Calculated properties

formula; space group; theory; volume [Å³/atom]
LiSn₂As₃; Cmc2₁, #36; r2SCAN; 27
Zr8Si9Te8; P-4m2; r2SCAN+rVV10; 23